Q: What does LC-ωPBE-D3(BJ)/SMD//B3LYP-D4 give for the HF-driven Si-O bond-breaking step of Si(CH3)2-O within the low-k organosilicate model ring Si(CH3)2O(SiH2O)3, in water (3 additional explicit H₂O, etchant at 1 mol L⁻¹, associative reaction path) (remark: this method missed its lab check; in ωB97M-V/SMD it lies below a neighboring minimum, so is no barrier from that side)?
A: The free energy of activation from the separated reactants to the first transition state at 25 °C (Si–F bond formation with 2 hydrogen transfers) is 96.5 kJ/mol and the free energy of the second transition state (Si–O bond breaking and 2 hydrogen transfers) with respect to the isolated reactants at 25 °C is 88.5 kJ/mol.

Q: What does r²SCAN-D4/SMD//B3LYP-D4 give for the rupture of the Si–N linkage of Si(NH2)2(OH)-NHSiH3, a molecular model of silicon nitride, by HF together with acetic acid in aqueous medium (with 3 extra water molecules treated explicitly, 1 mol L⁻¹ preassembled etchant, via an associative pathway) (remark: this method missed its lab check)?
A: The Gibbs free energy of the first transition state (Si-F bond formation) relative to the separated reactants at 25 °C is -5.3 kJ/mol, the relative Gibbs energy of intermediate 1 (adduct, 25 °C, separated reactants = 0) is -61.3 kJ/mol and the Gibbs free energy of TS3 (Si-O bond formation) relative to the separated reactants at 25 °C is -49.0 kJ/mol.

Q: What does ωB97M-V/C-PCM//B3LYP-D4 give for H2O2-mediated oxidation of the Si-Si bond of SiH3-SiH3 (cluster model for Si) in water (reactants plus 4 explicit H2O, etchant conc. 1 M, multistep oxidative route) (remark: this method missed its lab check; in ωB97M-V/SMD it lies below a neighboring minimum, so is no barrier from that side)?
A: The free energy of activation from the separated reactants to the first transition state at 25 °C (Si–O bond formation with 2 hydrogen transfers) is 96.2 kJ/mol.

Q: What does ωB97M-V/SMD//B3LYP-D4 give for the aqueous cleavage of the Si-N bond of Si(OSiH3)3-NHSiH3 (a cluster model of silicon oxynitride) by HO2⁻ (keeping its O-O bond) (3 additional explicit H₂O, etchant at 1 mol L⁻¹, associative reaction path) (remark: this method missed its lab check)?
A: The Gibbs free energy of the first transition state (Si-O bond formation) relative to the separated reactants at 25 °C is 26.2 kJ/mol, the relative Gibbs energy of intermediate 1 (adduct, 25 °C, separated reactants = 0) is 0.1 kJ/mol, the Gibbs free energy of the second intermediate (adduct) relative to the separated reactants at 25 °C is 29.6 kJ/mol and the Gibbs free energy of the product complex relative to the separated reactants at 25 °C is -16.1 kJ/mol.

Q: What does LC-ωPBE-D3(BJ)/SMD//B3LYP-D4 give for hydrolysis of the Si–Ge bond in the SiGe cluster model Si(OH)3-Ge(SiH3)3 by H2O in aqueous solution (+3 explicit H2O, pure H2O, associative) (remark: this method missed its lab check; in ωB97M-V/SMD it lies below a neighboring minimum, so is no barrier from that side)?
A: The Gibbs free energy of the first transition state (Si-O bond formation) relative to the separated reactants at 25 °C is 59.4 kJ/mol and the relative Gibbs energy of the third transition state (hydrogen transfer, 25 °C, separated reactants = 0) is 42.9 kJ/mol.

Task: estimate the LC-ωPBE-D3(BJ)/SMD//B3LYP-D4 result for the aqueous cleavage of the Ge-Si bond of GeH2F-SiH3 (a cluster model of SiGe) by HF2⁻ (3 further explicit waters, etchant at 1 mol/L, associative path) (remark: this method missed its lab check; no saddle was found, so a constrained structure stands in for it).
Answer: ΔG_TS1 referenced to the separate reactants (Ge–F bond making and H transfer, T = 25 °C) 31.8 kJ/mol and free energy of the second transition state (Ge–Si bond breaking) relative to the isolated reactants at 25 °C 168.3 kJ/mol

Q: What does ωB97M-V/SMD//B3LYP-D4 give for Si-Cl bond scission by HF in the halogen-etched Si model cluster Si(SiH3)3-Cl in water (3 additional explicit H₂O, etchant at 1 mol L⁻¹, associative reaction path) (remark: this method missed its lab check)?
A: The ΔG_TS1 referenced to the separate reactants (Si–F bond making and H transfer, T = 25 °C) is 26.6 kJ/mol, the free energy ΔG of the reaction intermediate referenced to infinitely separated reactants (adduct, 25 °C) is 10.1 kJ/mol and the Gibbs free energy of the product complex relative to the separated reactants at 25 °C is -3.6 kJ/mol.

Q: What does ωB97M-V/SMD//B3LYP-D4 give for the aqueous Ge–Si oxidation reaction between H2O2 and the Ge(OH)F2–SiH3 molecular cluster model of SiGe (reactants plus 3 explicit H2O, etchant conc. 1 M, multistep oxidative route) (remark: this method missed its lab check; no saddle was found, so a constrained structure stands in for it)?
A: The Gibbs energy of the first transition state relative to the separated reactants (Si-O forms, Ge-Si breaks and H transfer, 25 °C) is 34.8 kJ/mol.

Task: estimate the PBE0-D3(BJ)/SMD//B3LYP-D4 result for hydrolytic Si–O scission aided by H3PO4(aq) in the Si(CH3)(OH)2-OH cluster representing a low-k SiCOH dielectric (3 additional explicit H₂O, etchant at 1 mol L⁻¹, associative reaction path) (remark: this method missed its lab check; in ωB97M-V/SMD it lies below a neighboring minimum, so is no barrier from that side).
Answer: free energy of activation from the separated reactants to the first transition state at 25 °C (Si–O bond formation with 2 hydrogen transfers) 73.4 kJ/mol

Task: estimate the r²SCAN-D4/SMD//B3LYP-D4 result for Si cluster model Si(OH)3-SiH2F undergoing Si-Si oxidation by aqueous peroxyacetic acid (reactants plus 3 explicit H2O, etchant conc. 1 M, multistep oxidative route) (remark: this method missed its lab check; in ωB97M-V/SMD it lies below a neighboring minimum, so is no barrier from that side).
Answer: ΔG_TS1 referenced to the separate reactants (Si–O bond making and H transfer, T = 25 °C) 16.5 kJ/mol

Task: estimate the r²SCAN-D4/SMD//B3LYP-D4 result for Ge-Ge bond cleavage in GeH(GeH3)(OH)-GeH3 (a cluster model of germanium) by NH2O⁻ in aqueous solution (3 additional explicit H₂O, etchant at 1 mol L⁻¹, associative reaction path) (remark: this method missed its lab check; no saddle was found, so a constrained structure stands in for it).
Answer: Gibbs free energy of the first transition state (Ge-O bond formation) relative to the separated reactants at 25 °C 23.0 kJ/mol

Q: What does ωB97M-V/SMD//B3LYP-D4 give for the aqueous oxidation of the Si-H bond of Si(OSiH3)(SiH3)2-H (a cluster model of silicon's native oxide) by H2O2 with HCl (3 further explicit waters, etchant at 1 mol/L, its parts already together, multistep oxidation) (remark: this method missed its lab check; in ωB97M-V/SMD it lies below a neighboring minimum, so is no barrier from that side)?
A: The free energy of activation from the separated reactants to the first transition state at 25 °C (Si–O bond formation with 2 hydrogen transfers) is 101.1 kJ/mol.

Q: What does ωB97M-V/C-PCM//B3LYP-D4 give for the aqueous oxidation of the Si-Si bond of SiH2F-SiH3 (a cluster model of silicon) by ClO⁻ (3 further explicit waters, etchant at 1 mol/L, multistep oxidation) (remark: this method missed its lab check; no saddle was found, so a constrained structure stands in for it)?
A: The Gibbs free energy of the first transition state (Si-O bond formation) relative to the separated reactants at 25 °C is 37.3 kJ/mol.

Task: estimate the PBE0-D3(BJ)/SMD//B3LYP-D4 result for the wet-etch step in which H2SO4 in water breaks the In-P bond of the InP cluster model In(OH)2(H2O)-PH2 (extra explicit H2O: 3, etchant: 1 mol/L, preassociated, pathway: metal binds incoming ligand first) (remark: this method missed its lab check; includes the metal's uptake of water; the metal may hold too few waters).
Answer: Gibbs free energy of the first transition state (H transfer) relative to the separated reactants at 25 °C -17.6 kJ/mol, G(INT1) − G(separated reactants), intact bond, metal with no new group other than water, 25 °C -49.5 kJ/mol, G(TS2) − ΣG(isolated reactants) for the In–O bond-forming step at 25 °C -17.6 kJ/mol and Gibbs free energy change from the isolated reactants to transition state 3 (indium–phosphorus bond scission) at 25 °C -31.4 kJ/mol

Task: estimate the DLPNO-CCSD(T)/CBS//B3LYP-D4 plus ωB97M-V/SMD solvation result for the wet-etch step in which H3PO4 in water breaks the Si-O bond of the SiO2 cluster model SiF3-OSiH3 (etchant 1 mol dm⁻³, 1 additional explicit solvent water, associative mechanism) (remark: this method missed its lab check; in ωB97M-V/SMD it lies below a neighboring minimum, so is no barrier from that side).
Answer: Gibbs free energy of the first transition state (Si-O bond formation) relative to the separated reactants at 25 °C 31.3 kJ/mol and relative Gibbs energy of the third transition state (hydrogen transfer, 25 °C, separated reactants = 0) 45.6 kJ/mol

Task: estimate the DLPNO-CCSD(T)/CBS//B3LYP-D4 plus ωB97M-V/SMD solvation result for the OH⁻-induced splitting of the Si–N bond of the water-solvated silicon nitride cluster Si(NH2)3-NH2 (etchant 1 mol dm⁻³, 1 additional explicit solvent water, associative mechanism) (remark: this method missed its lab check; with so few waters the separated reactants lie too high, so the etchant seems too reactive).
Answer: Gibbs free energy of the first transition state (Si-O bond formation) relative to the separated reactants at 25 °C 63.1 kJ/mol, relative Gibbs energy of intermediate 1 (adduct, 25 °C, separated reactants = 0) 29.6 kJ/mol, Gibbs free energy of the second intermediate (adduct) relative to the separated reactants at 25 °C 21.0 kJ/mol, G(INT3, adduct) − G(separated reactants) at 25 °C 19.1 kJ/mol, Gibbs free energy change from the isolated reactants to transition state 3 (silicon–nitrogen bond scission) at 25 °C 32.2 kJ/mol and Gibbs free energy of the product complex relative to the separated reactants at 25 °C -36.7 kJ/mol